DFT results

compound; space group; case; theory; remark; result
FeCo4Sn5; P4/mmm; -; r2SCAN+rVV10; -; "density of states within about 0.2 eV of the Fermi level 0.354 states/eV per atom; spin polarisation near the Fermi level -24.33 %; largest spin moment on one atom 1.569 μB"
Sc4P3S; Cmmm; +1.6% biaxial strain in the (100) plane, other dimensions held; r²SCAN; -; "density of states within about 0.2 eV of the Fermi level 0.223 states/eV per atom; energy relative to the unstrained cell 7.333 meV/atom; mean in-plane stress, positive in tension 3.793 GPa"
Ba4Zn2Al; R-3m; -; mBEEF; -; density of states within about 0.2 eV of the Fermi level 0.847 states/eV per atom
rhombohedral MgHf₂N; R3m, no. 160; -; WC; -; "density of states within about 0.2 eV of the Fermi level 0.610 states/eV per atom; mean Fermi velocity 3.487 10⁵ m/s"
orthorhombic PbCu₂O₃; Cmmm, no. 65; -; r²SCAN; -; density of states within about 0.2 eV of the Fermi level 0.321 states/eV per atom
PtCu3Al; Imm2; -; WC; -; density of states within about 0.2 eV of the Fermi level 0.308 states/eV per atom
trigonal Nb₃W₂Mo₄; P-3m1, no. 164; -; LDA (VWN); doubtful; density of states within about 0.2 eV of the Fermi level 0.533 states/eV per atom
tetragonal NaZnSb; P4/nmm, no. 129; +1.5% biaxial strain in the (001) plane; r²SCAN; -; "density of states within about 0.2 eV of the Fermi level 0.097 states/eV per atom; energy relative to the unstrained cell 2.573 meV/atom; mean in-plane stress, positive in tension 1.148 GPa"
tetragonal ordered Hf₀.₅Zr₀.₅TiVRu; P-4m2, no. 115; -; r²SCAN; not the ground state; "density of states within about 0.2 eV of the Fermi level 0.637 states/eV per atom; spin polarisation near the Fermi level -64.88 %; largest spin moment on one atom 2.328 μB"
rhombohedral LaAuCu₂; R3m, no. 160; -; GGA-PBEsol; -; "density of states within about 0.2 eV of the Fermi level 0.621 states/eV per atom; mean Fermi velocity 4.449 10⁵ m/s; energy relative to the Amm2 structure 49.09 meV/atom"
cubic TiTaFeCo; F-43m, no. 216; -3% biaxial strain in the (001) plane, other dimensions held; LDA; -; "density of states within about 0.2 eV of the Fermi level 1.244 states/eV per atom; mean Fermi velocity 2.937 10⁵ m/s; spin polarisation near the Fermi level -0.35 %; largest spin moment on one atom 0.277 μB"
BaCuTe2; P4/nmm; -; v2-sregTM; -; density of states within about 0.2 eV of the Fermi level 0.226 states/eV per atom
trigonal PtZrMoSe₆; P3m1, no. 156; -; r2SCAN+rVV10; -; density of states within about 0.2 eV of the Fermi level 0.208 states/eV per atom
Ni3Te4; C2/m; -; LDA; -; density of states within about 0.2 eV of the Fermi level 0.568 states/eV per atom
A15 Ta₃Au; -; -3% biaxial strain in the (111) plane, other dimensions held; LDA; -; density of states within about 0.2 eV of the Fermi level 1.374 states/eV per atom
tetragonal MoCrPt₆; P4/mmm, no. 123; +3% biaxial strain in the (100) plane, other dimensions held; BEEF-vdW; -; "density of states within about 0.2 eV of the Fermi level 0.909 states/eV per atom; spin polarisation near the Fermi level 46.83 %; largest spin moment on one atom 3.361 μB"